formula; space group; system; functional; remark; result
reaction MoI4(g) + 2 H2O(g) → Mo(s) + O2(g) + 4 HI(g); -; -; CCSD(T) with measured sublimation enthalpies; -; reaction enthalpy at 298 K 5.14 eV
silicon (100)-(2×1) with a single chlorine on each dimer atom; -; etch step (*Si)2(*SiCl)SiCl + HCl(g) → (*Si)(*SiCl)SiCl2 + *SiH (HCl breaking the Si-Si back bond), lateral cell area of 1.18 nm²; ωB97M-V//r²SCAN+rVV10; not checked against measurements; "adsorption energy before reaction (negative if bound) -0.16 eV; reaction energy (from the separated reactants to the product) 0.03 eV"
KCu4As2; R-3m; r2SCAN-relaxed structure; LAK; -; mean Fermi velocity 6.97 ×10⁵ m/s
gaseous RhOBr; -; name: bromooxorhodium; ωB97M-V//ωB97X-D3(BJ); -; ground-state spin multiplicity 3
amorphous In-Ga-Zn oxide (In:Ga:Zn = 2:1:1); -; "O atom (bonded to 3 In; 3.49 Å from the defect) at an O vacancy (charge 0; the missing O was bonded to 2 In and 2 Zn; nearest metals Zn at 1.6 Å, In at 1.9 Å, In at 2.2 Å, Zn at 2.4 Å and In at 3.5 Å)"; DFT-r2SCAN; "such values missed their lab check; a learned potential made the glass"; "quadrupole coupling C_Q of ¹⁷O 4.26 MHz; field-gradient asymmetry η 0.27"
free-standing (0001) film of 4 cation layers cut from layered hexagonal (P63/mmc) GaN; -; indices based on a 3.3 × 3.3 × 4.7 Å unit cell, bare surfaces; r²SCAN+rVV10; "the same calculation in HSE06 missed its lab check; the k-mesh can miss a band edge"; "ionisation energy (from the bulk band edge, face with the higher vacuum level) 5.02 eV; ionisation energy (from the bulk band edge, face with the lower vacuum level) 5.00 eV"
zinc blende GaN with Mg on 8.33% of the cation sites and Zr on 8.33% of the cation sites; -; stress-free, one quasi-random Ga40Mg4Zr4N48 cell; r²SCAN+rVV10; -; "effective coordination number of Ga 4.0; mean bond length of Ga 1.951 Å; effective coordination number of Zr 4.0; mean bond length of Zr 2.055 Å; effective coordination number of Mg 4.0; mean bond length of Mg 2.051 Å"
gaseous In(CH2tBu)Cl2; -; name: dichloro(neopentyl)indium; binary-encounter-Bethe (BEB) theory on Hartree-Fock orbitals with an ωB97M-V threshold; not checked against measurements; "total electron-impact ionization cross section at 100 eV 21.7 Å²; total electron-impact ionization cross section at 200 eV 17.4 Å²; total electron-impact ionization cross section at 500 eV 10.3 Å²; total electron-impact ionization cross section at 1000 eV 6.28 Å²"
β-trisilicon tetranitride; -; complex of a Ti-on-Si substitution and a vacancy on the N sublattice, charge -3, spin 1, on the N site with 3 Si at a mean 1.74 Å, about Cs symmetry, nucleus: N with 3 Si at 1.71 to 1.83 Å, 3.76 Å from the atom with the most spin, mean of 2 alike; r²SCAN on HSE06 geometries; "the ground state is unsure; in a test radical the isotropic part was over 25% off the all-electron value"; "isotropic ¹⁴N hyperfine coupling a 6.25 MHz; axial ¹⁴N hyperfine coupling b (A∥ = a + 2b) 0.37 MHz"
AbC BcA-stacked parallel SnS2-on-ZrS2 heterobilayer; -; bottom-up stacking notation, uppercase anions, strained into a commensurate 1×1 cell; HSE06-D3(BJ) on r²SCAN+rVV10 geometries; "not checked against measurements; sensitive to the layer spacing, which this method didn't relax"; energy relative to AbC AbC stacking 21.95 meV per unit cell
free-standing (101) slab of polar orthorhombic (Pca21) HfO2 with 8 cation layers; -; polarization along the c axis, (1×2) surface cell, 1 O²⁻ added to the positive side and 1 removed from the negative side per 73 Å²; r²SCAN+rVV10; not checked against measurements; "mean bond length in cation layer 7 (counted from the polarization's positive face) 2.115 Å; mean bond length in cation layer 8 (counted from the polarization's positive face) 2.061 Å"
HfF4(PH3)(g) dissociating to HfF4(g) and PH3(g); -; -; r²SCAN-D4//ωB97X-D3(BJ); not checked against measurements; bond dissociation energy at 0 K 0.41 eV
PtI2 adsorbed on Si-terminated PtSi(011) (axes b < a < c); -; -; RPBE//rev-vdW-DF2; the same calculation in rev-vdW-DF2 missed its lab check; "adsorption energy (negative if bound) -3.29 eV; formation energy (against Pt(s), HI(g) and H2(g)) -2.16 eV"
short-circuited WN(0001)/ZrO2(001)/WN(0001) capacitor with a polar Pca2_1 film and W-terminated electrodes; -; 8 cation layers, mismatch taken up by straining the NiAs-type WN, abrupt interfaces, no domain walls, P = 0 taken at cubic fluorite; TASK on r²SCAN+rVV10 geometries; "not checked against measurements; the electrode is strained by up to 6.8%"; out-of-plane electric field in the film (negative if it opposes the polarization) 0.0 MV/cm
gaseous AsS2; -; name: arsenic disulfide; ωB97M-V without VV10//ωB97X-D3(BJ); not checked against measurements; mean static electronic polarizability 12.0 Å³
bare W(110) surface; -; "reaction C2H5S* → C2H5* + S* at a full inhibitor layer of ethanethiol (bound by EtSH → C2H5S* + ½ H2; 6.1 per nm²), lateral cell area: 1.48 nm²"; optB88-vdW//r²SCAN+rVV10; "r2SCAN+rVV10 missed its lab check on layers' densities and losses; other bonds change too"; activation barrier 0.65 eV